First-principles data

HSE06 on r2SCAN geometries predicts that an O atom (bonded to 2 In, 1 Ga and 1 Zn; 2.53 Å from the defect) at interstitial H (charge -1; as H on metal; nearest metals Ga at 1.6 Å, Zn at 2.0 Å, Ga at 2.8 Å, In at 3.0 Å and Ga at 3.3 Å) in am-InGaZnO₄ (remark: such values missed their lab check; a learned potential made the glass; usually not the lowest form at this charge; includes a lasting rearrangement of the glass; the sign means little, as η is near 1) has a ¹⁷O QCC (C_Q) of 2.56 MHz.